Simulation summary

| compound | space group | theory | V/N [Å^3/atom] |
|---|---|---|---|
| MgZn2O3 | P-3m1 | DFT-PBEsol | 10 |